We ran r2SCAN on the VTiP(001) surface [Pnma, #62] and found that its surface energy is 2.54 J/m².
We ran r2SCAN on MnP-type NiSi and found that its elongation of the equilibrium shape is 1.08, its flatness of the equilibrium shape is 1.08, its share of the equilibrium shape on its main form of face is 25 %, its mean surface energy of the equilibrium shape is 1.853 J/m², its formation energy of a 5 nm particle is -0.303 eV per atom and its sphericity of the equilibrium shape is 0.96.